Calculations on the (10-10) surface of 1T-NiTe2 [P-3m1] (ending in Te over Ni) with r²SCAN+rVV10 yield a γ_surf of 0.70 J m⁻². Calculations on the (11-20) surface of ZnS [P63mc] (ending in ZnS over ZnS) with r²SCAN yield a γ_surf of 0.54 J m⁻². Calculations on the orthorhombic cobalt monophosphide (101) surface (outermost layer P, subsurface P and 2 Co) with r²SCAN yield a γ_surf of 1.36 J m⁻². Calculations on the (310) surface of Zr5BN4 [I4/m] (ending in Zr5BN4 over Zr5BN4) with r²SCAN yield a γ_surf of 1.58 J m⁻².